DFT results

We ran LAK on tetragonal BeZnGeSiAs4 (I-4) (remark: doubtful: it includes the strain energy of another functional's geometry) and found that its energy of formation is -0.23 eV/atom.